* GaAs, defect pair of a Ga antisite on the As site and Mg on the Ga site, in its lowest form at each charge: r2SCAN lowest principal value of the elastic dipole (positive if it expands the crystal) (charge +3, Fermi level at the valence band top) 10.2 eV, middle principal value of the elastic dipole (positive if it expands the crystal) (charge +3, Fermi level at the valence band top) 10.5 eV, highest principal value of the elastic dipole (positive if it expands the crystal) (charge +3, Fermi level at the valence band top) 10.5 eV
* Rh (space group Fm-3m), Sn randomly substituted for Rh, 2.9 per 100 lattice sites, atoms at rest, averaged over directions: r2SCAN + Kubo-Greenwood on PBEsol geometries residual resistivity 10.0 μΩ cm, residual resistivity per defect concentration 3.5 μΩ cm per % of sites
* cubic (zinc blende) AlN with 2.08% cation substitution by Ti and 2.08% anion substitution by C, stress-free, one quasi-random Al47TiCN47 cell: r2SCAN+rVV10 mean Bader charge of Al 2.49 e, mean Bader charge of Ti 1.92 e, mean Bader charge of N -2.48 e, mean Bader charge of C -2.54 e
* the reaction vtms* → Si(CH3)3* + CH2CH* on Al/Cu-terminated θ-CuAl2(101), vtms: vinyltrimethylsilane, SiC5H12: harmonic transition-state theory on r2SCAN+rVV10//rev-vdW-DF2 (remark: the same calculation in rev-vdW-DF2 missed its lab check on barriers; the surface itself rearranges) log10 of the forward rate constant in s⁻¹ (200 °C) 0.1, log10 of the forward rate constant in s⁻¹ (300 °C) 2.2, log10 of the forward rate constant in s⁻¹ (400 °C) 3.7, log10 of the backward rate constant in s⁻¹ (300 °C, per site at unit coverages) 0.9, log10 of the reaction probability per collision from the gas (300 °C) -7.1
* second intermediate in the aqueous cleavage of the Si-N bond of Si(NHSiH3)(NH2)2-NHSiH3 (a cluster model of silicon nitride) by HF with HCl, 3 further explicit waters, etchant at 1 mol/L, its parts already together, associative path; at this point: adduct: B3LYP-D4/C-PCM Si-N distance (bond to the leaving group) 1.814 Å
* Mo2C (space group Pbcn), Sn on Mo's site: r2SCAN Bader charge of Sn 0.73 e, magnetic moment of Sn 0 μB, relaxation volume 4.7 Å³, shortest Sn-C distance 2.28 Å, shortest Sn-Mo distance 2.80 Å
* HfZrO4 (space group Pc), Mn on Hf's site, polar orthorhombic phase, Hf and Zr in alternate (001) planes, charge -1, spin 2, about C1 symmetry, nucleus: Mn with 6 O at 1.93 to 2.44 Å, part of the defect and with the most spin: HSE06 (remark: not checked against measurements; the sign means little, as η is near 1) quadrupole coupling eQVzz/h of ⁵⁵Mn -34.6 MHz, field-gradient asymmetry η 0.97
* InAlP2 in the P-4m2 structure with 3.12% substitution of Al by Zn (3.4×10²⁰ cm⁻³), ordered alloy, periodic array of neutral dopants, at the undoped r2SCAN lattice, no spin-orbit coupling: LAK on r2SCAN geometries (remark: the same calculation in HSE06 missed its lab check) optical effective mass (undoped host with as many holes in rigid bands) 0.636 m_e, unscreened plasma energy (undoped host with as many holes in rigid bands) 0.859 eV
* ZrSi2 (space group Cmcm), Al migration by the interstitial mechanism, axes c < a < b: r2SCAN (remark: not checked against measurements) migration barrier (within the (010) plane) 1.45 eV, upper bound on the migration barrier (in all three dimensions) 3.51 eV, solution energy at the highest saddle (against bulk Al) 3.93 eV
* glassy SiO_x at x = 1.75 (Si40O70 structural model), reaction Si-O + HBr → Si-Br + H-O of one molecule with one Si-O bond, at one 1.64 Å bond picked for a low product, with the attacked Si bonded to 4 O, and the leaving O to 2 Si at an angle of 128° to the bond, at the transition state: r2SCAN+rVV10 (remark: the glass is a bond-switching model; other bonds change too; a higher saddle may lie on the way) Bader charge of the attacked Si 3.15 e, Bader charge of the leaving O -1.55 e, Bader charge of the molecule's Br -0.68 e, Bader charge of the transferred H 0.61 e
* breakup of surface-bound Cl2 into 2 adsorbed Cl on NiSi2(111) terminated by Si: optB88-vdW//rev-vdW-DF2 (remark: the same calculation in rev-vdW-DF2 missed its lab check; no saddle, as the path falls straight to the products; a reactant or product has no intact minimum) energy of the proposed path's top relative to the gas-phase reactant -0.35 eV
* initially bare surface of amorphous InGaZnO4 with sulfur replacing 7.7 oxygen atoms per square nanometer, 1.16 nm² cell: HSE06//r2SCAN+rVV10 (remark: a rebuilt layer, which a real surface needn't reach; one patch of a glass that a learned potential made; the slab may be too thin) highest occupied level of the slab's upper half (relative to vacuum) -7.50 eV, lowest unoccupied level of the slab's upper half (relative to vacuum) -4.56 eV